Compound	Symmetry	System	Theory	Remark	Result
heidornite (Na2Ca3B5O8(SO4)2(OH)2Cl)	-	calcium-site lanthanum, crystallographic site 8f, atomic coordinates (0.09, 0.26, 0.6)	HSE	-	transition level above valence band (+1/0) 6.19 eV; transition level below conduction band (+1/0) 1.32 eV; transition level above valence band (0/-1) 6.41 eV; transition level below conduction band (0/-1) 1.10 eV
monoclinic AgInTeSe	Cc, monoclinic	indium-on-silver antisite defect	HSE	further charges may be stable	transition level above valence band (+2/+1) 0.88 eV; transition level below conduction band (+2/+1) 0.04 eV; transition level above valence band (+1/0) 0.91 eV; transition level below conduction band (+1/0) 0.01 eV
Bi2GeTe4	R-3m	Bi vacancy	r²SCAN+rVV10 with HSE06 band edges	further charges may be stable	transition level above valence band (+3/-3) 0.15 eV; transition level below conduction band (+3/-3) 0.86 eV
Bi2OS2	P4/nmm	S vacancy, site 2c at 0.25 0.25 0.81	DD-RSH-CAM	further charges may be stable	transition level above valence band (+2/+1) 1.17 eV; transition level below conduction band (+2/+1) 0.00 eV; transition level above valence band (+1/0) 1.17 eV; transition level below conduction band (+1/0) 0.00 eV
GaP	-	hydrogen interstitial defect	r²SCAN with HSE06 band edges	-	transition level above valence band (+1/-1) 1.28 eV; transition level below conduction band (+1/-1) 0.98 eV
garnet-type Ca3Zn3Te2O12	-	tellurium-site antimony	HSE	further charges may be stable	transition level above valence band (+1/0) 0.37 eV; transition level below conduction band (+1/0) 3.86 eV; transition level above valence band (0/-1) 0.78 eV; transition level below conduction band (0/-1) 3.45 eV
Ga3AlP4	P-43m	P on Ga's site	r²SCAN with HSE06 band edges	-	transition level above valence band (+2/+1) 1.06 eV; transition level below conduction band (+2/+1) 1.23 eV; transition level above valence band (+1/0) 1.37 eV; transition level below conduction band (+1/0) 0.92 eV; transition level above valence band (0/-1) 1.95 eV; transition level below conduction band (0/-1) 0.34 eV
tetragonal Ba2InO3F	P4/nmm, tetragonal	indium-on-barium antisite defect, 2c position, (x, y, z) = (0.25, 0.25, 0.38)	HSE	-	transition level above valence band (+1/-1) 2.24 eV; transition level below conduction band (+1/-1) 1.39 eV
La2Ti2SiO9	C2/m	Si vacancy	r²SCAN with HSE06 band edges	-	transition level above valence band (+1/0) 1.63 eV; transition level below conduction band (+1/0) 2.62 eV; transition level above valence band (0/-1) 1.95 eV; transition level below conduction band (0/-1) 2.31 eV
hexagonal Ga(IO3)3	P6_3, hexagonal	native oxygen interstitial	DD-RSH-CAM	-	transition level above valence band (+2/+1) 2.49 eV; transition level below conduction band (+2/+1) 3.80 eV; transition level above valence band (+1/0) 2.79 eV; transition level below conduction band (+1/0) 3.50 eV; transition level above valence band (0/-2) 3.51 eV; transition level below conduction band (0/-2) 2.78 eV
monoclinic CuAsO4	C2/m, monoclinic	arsenic-site vacancy	r²SCAN+rVV10 with HSE06 band edges	further charges may be stable	transition level above valence band (+1/0) 0.90 eV; transition level below conduction band (+1/0) 1.25 eV; transition level above valence band (0/-1) 1.58 eV; transition level below conduction band (0/-1) 0.57 eV
BaSe2	C2/c	As on Se's site	DD-RSH-CAM	-	transition level above valence band (+1/0) 0.48 eV; transition level below conduction band (+1/0) 1.52 eV; transition level above valence band (0/-1) 1.48 eV; transition level below conduction band (0/-1) 0.52 eV
monoclinic SrMgB2O5	P2_1/c, monoclinic	boron-site silicon, crystallographic site 4e, x/a = 0.36, y/b = 0.63, z/c = 0.12	r²SCAN with HSE06 band edges	-	transition level above valence band (+1/-1) 4.52 eV; transition level below conduction band (+1/-1) 2.10 eV
bixbyite In2O3	-	indium-site silicon next to an indium-site vacancy	PBE0	the host may rearrange around Si_In–v_In(+1)	transition level above valence band (+1/-2) 2.31 eV
cubic Ga8SbAs7	F-43m, cubic	arsenic-site carbon, at (x, y, z) = (0.0, 0.25, 0.25), Wyckoff 24g	HSE	-	transition level above valence band (0/-1) 0.03 eV; transition level below conduction band (0/-1) 0.89 eV
c-BN	-	nitrogen-site vacancy	HSE	v_N can rearrange into a lower defect	transition level above valence band (+3/+2) 0.49 eV; transition level below conduction band (+3/+2) 5.31 eV; transition level above valence band (+2/+1) 0.64 eV; transition level below conduction band (+2/+1) 5.15 eV; transition level above valence band (+1/0) 4.66 eV; transition level below conduction band (+1/0) 1.14 eV
hexagonal WMoTe2Se2	P-6m2, hexagonal	tungsten-site rhenium	r²SCAN+rVV10 with HSE06 band edges	-	transition level above valence band (+1/0) 0.68 eV; transition level below conduction band (+1/0) 0.38 eV
LiNbO3-type MgTiO3	R3c, rhombohedral	native oxygen interstitial	HSE	further charges may be stable	transition level above valence band (0/-2) 3.12 eV; transition level below conduction band (0/-2) 1.99 eV
trigonal SrZn2Sb2	P-3m1, trigonal	native antimony interstitial	r²SCAN+rVV10 with HSE06 band edges	further charges may be stable	transition level above valence band (+1/-1) 0.16 eV; transition level below conduction band (+1/-1) 0.22 eV
monoclinic AgCdInSe3	Cm, monoclinic	cadmium-on-indium antisite defect	HSE	-	transition level above valence band (0/-1) 0.02 eV; transition level below conduction band (0/-1) 0.72 eV
stannite Cu2HgSnTe4	-	tin-site vacancy	r²SCAN+rVV10 with HSE06 band edges	further charges may be stable	transition level above valence band (+2/0) 0.16 eV; transition level below conduction band (+2/0) 0.23 eV
rhombohedral Cd4TeSe3	R3m, rhombohedral	tellurium-on-cadmium antisite defect, site 3a: 0 0 0.49	HSE	further charges may be stable	transition level above valence band (+1/0) 0.12 eV; transition level below conduction band (+1/0) 0.79 eV
rock-salt YN	Fm-3m	interstitial H	r²SCAN with HSE06 band edges	-	transition level above valence band (+1/0) 1.10 eV; transition level below conduction band (+1/0) 0.00 eV
monoclinic Mg5CdO6	C2/m, monoclinic	native oxygen interstitial	HSE	-	transition level above valence band (0/-1) 3.53 eV; transition level below conduction band (0/-1) 1.02 eV; transition level above valence band (-1/-2) 3.70 eV; transition level below conduction band (-1/-2) 0.85 eV
MgGa2SiAs4	I-42m	Sn on Ga's site	DD-RSH-CAM	-	transition level above valence band (+1/0) 1.70 eV; transition level below conduction band (+1/0) 0.01 eV
α-P3N5	C2/c	interstitial Cu	r²SCAN with HSE06 band edges	-	transition level above valence band (+2/+1) 0.23 eV; transition level below conduction band (+2/+1) 4.83 eV; transition level above valence band (+1/-1) 2.87 eV; transition level below conduction band (+1/-1) 2.18 eV
zinc-blende GeSi	F-43m	Pd on Ge's site	r²SCAN with HSE06 band edges	further charges may be stable	transition level above valence band (0/-1) 0.77 eV; transition level below conduction band (0/-1) 0.33 eV; transition level above valence band (-1/-2) 1.06 eV; transition level below conduction band (-1/-2) 0.04 eV
Sr5Ti2N6	C2/c	interstitial Ti	r²SCAN with HSE06 band edges	further charges may be stable	transition level above valence band (+1/0) 2.25 eV; transition level below conduction band (+1/0) 0.34 eV
beta-Ga2O3	C2/m, monoclinic	gallium-site vacancy next to a hydrogen interstitial defect	PBE0	v_Ga–H_i can rearrange into a lower defect	transition level above valence band (-1/-2) 2.54 eV
Sc2(CN2)3	R-3c	Zr on Sc's site	r²SCAN with HSE06 band edges	further charges may be stable	transition level above valence band (+1/-1) 3.65 eV; transition level below conduction band (+1/-1) 1.01 eV; transition level above valence band (-1/-2) 4.28 eV; transition level below conduction band (-1/-2) 0.39 eV
monoclinic HgCd2Se3	Cc, monoclinic	selenium-on-mercury antisite defect	DD-RSH-CAM	further charges may be stable	transition level above valence band (+2/+1) 0.32 eV; transition level below conduction band (+2/+1) 0.96 eV; transition level above valence band (+1/0) 0.55 eV; transition level below conduction band (+1/0) 0.73 eV
alpha-LiAlSi2O6	-	lithium-site nickel	HSE	-	transition level above valence band (+1/0) 4.45 eV; transition level below conduction band (+1/0) 3.09 eV; transition level above valence band (-2/-3) 6.79 eV; transition level below conduction band (-2/-3) 0.75 eV